DFT results

Task: estimate the HSE06 result for KCuSe [P6$_3$/mmc, No. 194].
Answer: calculated minimum direct energy gap 1.35 eV and calculated E$_g$ (with SOC) 1.34 eV

Q: What does HSE06 give for TlMnVSe3 [Cmcm]?
A: The calculated minimum direct energy gap is 0.14 eV.

Task: estimate the HSE06 result for AgAlI$_4$ [I$\bar{4}$, No. 82].
Answer: calculated minimum direct energy gap 4.11 eV, calculated E$_g$ (with SOC) 3.78 eV and calculated lowest direct bandgap including spin-orbit interaction 3.78 eV

Q: What does HSE06 give for RbVCl6 [C2/m]?
A: The calculated minimum direct energy gap is 1.80 eV and the calculated E$_g$ (with SOC) is 1.75 eV.